DFT results

formula	symmetry	case	functional	remark	result	lab value
MgTiTeO6	P4_2nm, no. 102	-	r²SCAN+U	-	enthalpy of formation -2.4 eV atom⁻¹	-
Li2Pd5Si	Cmcm	-	r2SCAN meta-GGA	-	enthalpy of formation -0.5 eV atom⁻¹	-
ordered CdSn0.5Si0.5P2	I-4, no. 82	B dopant on a Sn site (B_Sn)	r²SCAN, against HSE06's band edges	-	donor transition level below the conduction band minimum 1.62 eV; acceptor ionisation energy (E_A − E_V) 0.34 eV; deepest defect level measured from the nearest band edge 0.34 eV	-
Co2VTe2	Pnma, no. 62	-	r²SCAN+rVV10	-	cell volume per atom 19 Å³/atom	-
In2Ga4O9	P-3c1	-	DFT (PBEsol)	-	enthalpy of formation -1.8 eV atom⁻¹	-
barium indium tantalate (Ba2InTaO6)	Fm-3m, no. 225	-	derived from HSE06, and from the study of self-trapping (r²SCAN, with the carrier's self-interaction removed), with any spin-orbit correction	-	calculated energy gap, corrected for any spin-orbit coupling, minus the depth of the self-trapped hole (STH) state measured from the VBM 4.44 eV	-
Sn2Nb2O7	Cmc21	-	HSE06 hybrid DFT	-	total magnetic moment per atom 0.0 Bohr magnetons per atom	-
BiAlTeO6	P312	-	DFT (PBEsol)	-	enthalpy of formation -1.7 eV atom⁻¹	-
Y2CdGe2	Cmmm, no. 65	-	r2SCAN meta-GGA	-	B_0 70 GPa	-
BaRu2Ge2	I4/mmm, no. 139	-	r2SCAN meta-GGA	-	crystallographic density D_x 7.56 g/cm3; signed distance to the hull of all other phases (positive above) 26 meV/atom; cohesive energy of the solid 4.99 eV atom⁻¹; DOS at the Fermi level 0.37 per eV per atom	-
RbCuPdS5	P2_1/m, no. 11	-	r²SCAN+rVV10	-	total magnetic moment per atom 0.0 Bohr magnetons per atom	-
C40 TiSi2	P6222	(11-21) surface	r2SCAN meta-GGA	-	r2SCAN molecular adsorption energy of NH3 -1.35 eV	-
ScNb2Si2	P4/mbm, no. 127	-	r2SCAN meta-GGA	-	crystallographic density D_x 5.80 g/cm3; signed distance to the hull of all other phases (positive above) 34 meV/atom; cohesive energy of the solid 6.01 eV atom⁻¹; DOS at the Fermi level 0.42 per eV per atom	-
Ti10VBi5	I422, no. 97	-	r2SCAN meta-GGA	-	enthalpy of formation -0.2 eV atom⁻¹	-
LiCoMnO4	Imma, no. 74	-	r2SCAN meta-GGA	-	total magnetic moment per atom 0.0 Bohr magnetons per atom	-
NpRu6Ga5	Cmmm, no. 65	-	r2SCAN meta-GGA	-	highest magnetic moment on any atom 2.35 μB; μ_0M_s 0.09 T; absolute value of the spin polarization at E_F 26 %; energy advantage of parallel spin alignment over the best alternative arrangement 12 meV per magnetic atom	-
Ta3In	P4/nmm, no. 129	-	r²SCAN+rVV10	-	cell volume per atom 19 Å³/atom	-
PdGa7Rh8F48	P-1	-	r²SCAN0	the magnetic order is undecided	total magnetic moment per atom 0.0 Bohr magnetons per atom	-
Zr8C2N3	C2/m, no. 12	-	r2SCAN meta-GGA	-	G 96 GPa; elastic modulus (E) 245 GPa	-
ordered In0.5Al0.5N	Pna2_1, no. 33	-	evGW0	-	calculated energy band gap 3.2 eV	In0.5Al0.5N (alloy, wurtzite, P63mc): optical gap 2.56 eV (film, sputtered on sapphire, degenerate n-type 10^20-10^21 cm-3, Burstein-Moss shifted)
CdGa4As4S	R3m	-	r²SCAN+rVV10, without spin-orbit coupling, over all directions	-	electron effective mass m* 0.07 mₑ	-
CaMo6S8	R-3, no. 148	(10-11) face	r2SCAN meta-GGA	-	surface energy 0.5 J/m2	-
vasilite (Pd16S7)	-	(1 1 0) face	RPBE	-	surface energy 0.7 J/m2	-
PdCu5Ga2	Pbam	(201) surface	r2SCAN meta-GGA	-	surface energy 1.3 J/m2	-